Task: estimate the PET-OMat-S (machine-learned potential) result for PbSr4Te5 (I4/mmm) (remark: without LO-TO splitting).
Answer: highest Γ-point phonon frequency 133 cm^-1

Task: estimate the MACE-MPA-0 (machine-learned potential) result for AsCuOPd (P4/nmm) (remark: without LO-TO splitting).
Answer: highest Γ-point phonon frequency 449 cm^-1

Q: What does r2SCAN give for matlockite (PbFCl) (P4/nmm) (remark: without LO-TO splitting)?
A: The highest Γ-point phonon frequency is 293 cm^-1.

Task: estimate the r2SCAN result for Ca3As2P (P-62m) (-0.75% uniaxial strain along [0001]) (remark: without LO-TO splitting).
Answer: highest Γ-point phonon frequency 411 cm^-1